Calculated properties

Ca2Al(SO4)2ClF2·4H2O (I4/m), holes
functional: HSE06 with spin–orbit coupling
remark: The holes are so heavy that they may hop rather than move in bands, which the calculation assumes
S (600 K, doping 1e+18 cm⁻³): 799 μV K⁻¹
S (600 K, doping 1e+19 cm⁻³): 601 μV K⁻¹
S (600 K, doping 1e+20 cm⁻³): 402 μV K⁻¹
S (600 K, doping 1e+21 cm⁻³): 202 μV K⁻¹

YbGa2 (P63/mmc), electrons
functional: r2SCAN with spin–orbit coupling
remark: The undoped crystal's own electrons and holes change the coefficient by 10 μV/K or more up to 10²¹ per cm³ at 300 K, up to 10²¹ at 600 K and up to 10²¹ at 900 K, and the second set's often at heavier doping and lower temperature too. Those values hang on the overlap, and on giving electrons and holes the same relaxation time. r2SCAN can close a real gap
S (600 K, doping 1e+18 cm⁻³): -72 μV K⁻¹
S (600 K, doping 1e+19 cm⁻³): -72 μV K⁻¹
S (600 K, doping 1e+20 cm⁻³): -72 μV K⁻¹
S (600 K, doping 1e+21 cm⁻³): -65 μV K⁻¹